Computed values

We ran AFQMC on cohesion (with the RPA's size correction) on anti-Ruddlesden–Popper Ba4As2O and found that its E_coh (AFQMC) is 4.01 eV per atom and its proportion of the cohesion energy arising from correlation effects is 41 %.

We ran AFQMC on cohesion (with the RPA's size correction) on PON (phosphoryl nitride) (No. 24) and found that its E_coh (AFQMC) is 4.94 eV per atom and its proportion of the cohesion energy arising from correlation effects is 46 %.

We ran AFQMC on cohesion (with the RPA's size correction) on KAg2AsO4 (I-42m) and found that its E_coh (AFQMC) is 3.78 eV per atom and its proportion of the cohesion energy arising from correlation effects is 51 %.

We ran AFQMC on cohesion (with the RPA's size correction) on SrCuSeF (No. 129) and found that its E_coh (AFQMC) is 4.42 eV per atom and its proportion of the cohesion energy arising from correlation effects is 33 %.

When Li2CaBeN2 (R-3m) is calculated with AFQMC on cohesion (with the RPA's size correction), the E_coh (AFQMC) is 3.88 eV per atom and the proportion of the cohesion energy arising from correlation effects is 41 %.

We ran AFQMC on cohesion (with the RPA's size correction) on antiperovskite K3OCl and found that its E_coh (AFQMC) is 2.91 eV per atom and its proportion of the cohesion energy arising from correlation effects is 41 %.

When KH (potassium hydride) (No. 225) is calculated with AFQMC on cohesion (with the RPA's size correction), the E_coh (AFQMC) is 1.89 eV per atom and the proportion of the cohesion energy arising from correlation effects is 31 %. Experimentally, it has a cohesive energy of 1.89 eV per atom.

When KCuH2 (I-42d) is calculated with AFQMC on cohesion (with the RPA's size correction), the E_coh (AFQMC) is 2.42 eV per atom and the proportion of the cohesion energy arising from correlation effects is 44 %.

We ran AFQMC on cohesion (with the RPA's size correction) on CaBeC (No. 62) and found that its E_coh (AFQMC) is 4.42 eV per atom and its proportion of the cohesion energy arising from correlation effects is 34 %.

When SrAlSiH (No. 156) is calculated with AFQMC on cohesion (with the RPA's size correction), the E_coh (AFQMC) is 3.58 eV per atom and the proportion of the cohesion energy arising from correlation effects is 35 %.

When InI (indium monoiodide) (No. 221) is calculated with AFQMC on cohesion (with the RPA's size correction), the E_coh (AFQMC) is 2.55 eV per atom and the proportion of the cohesion energy arising from correlation effects is 53 %. Experiment gives InI (Cmcm) a cohesive energy of 2.35 eV per atom.

We ran AFQMC on cohesion (with the RPA's size correction) on CaBeO2 (P3121) and found that its E_coh (AFQMC) is 5.80 eV per atom and its proportion of the cohesion energy arising from correlation effects is 28 %.